Computed values

PBEsol gives a Bi_Te center (site 5 of 6) in a sheet of InSb3Te6 (1 in 12) a computed energy gap between occupied and unoccupied states of 0.000 eV. PBE+D3(BJ) predicts that a V_Sb× center (site 1 of 3) in BiSb3Se3Te3 (Cm, No. 8) (30-atom cell) has a computed energy gap between occupied and unoccupied states of 0.000 eV. rev-vdW-DF2 gives As substituting for S (site 3 of 3) in Hf2S3Se (P3m1) (1 in 12) a computed energy gap between occupied and unoccupied states of 0.000 eV. PBEsol predicts that a neutral P vacancy in In2Al2N3P (Cm) (32-atom cell) has a computed energy gap between occupied and unoccupied states of 0.000 eV.